* Li2TlAg3Br6 [#12]: r²SCAN+rVV10 formation energy relative to the convex hull 55 meV per atom, E_coh per atom 2.90 eV/atom, calculated density 5.54 g cm⁻³, formation energy with SOC -0.886 eV/atom